DFT (r2SCAN) gives Hf solute atom at the Σ9 (114) symmetric tilt grain boundary about the [1-10] axis in body-centred cubic Mo (solute swapped for a Mo atom 2.1 Å from the plane of the boundary, one per 0.84 nm² of boundary area) (remark: this method missed its lab check) a segregation energy relative to a substitutional site in bulk Mo (negative = favorable segregation) of -0.04 eV.